Simulation summary

Task: estimate the PBEsol ΔSCF on r2SCAN+rVV10 geometries result for a surface Ir atom (bonded to 9 Ir, and to C of the adsorbate; 0.1 Å above the adsorbate-free surface's top heavy atom) beside the adsorbed product of the step InMe3 → InMe2* + Me* on adsorbate-free Ir(111) (surface coverage 0.98 nm⁻²) (remark: its lab check passed, but had no case like this; the product may have lower forms).
Answer: core-level Ir 4f7/2 binding energy (from the Fermi level, calibrated to one measured line) 60.49 eV and core-level Ir 4f7/2 binding-energy shift (relative to the substrate's own line) -0.31 eV